First-principles data

HfZr3O8 [P1], under biaxial strain of +1.5% in the (001) plane, other dimensions fixed | r2SCAN+rVV10 (remark: doubtful) | electron band mass: 1.94 m_0